{"compound": "CuIn2PdSn4", "space_group": "P2/m, No. 10", "method": "r2SCAN", "cell volume per atom [Å³ per atom]": 24.1}
{"compound": "CaCd2Cu9 (100)", "space_group": "P4/mbm, No. 127", "system": "8.3-Å-thick slab", "method": "HISS", "workfunction [eV]": 4.29}
{"compound": "AsGa2P", "space_group": "Pmc21, No. 26", "system": "neutral As vacancy (site 1 of 2), supercell size: 32 atoms, reference: pure elements", "method": "PBEsol", "defect formation energy [eV]": 3.00}
{"compound": "MgPb4Se5", "space_group": "C2/m, No. 12", "method": "HSE06", "minimum distance between any two atoms [Å]": 2.794}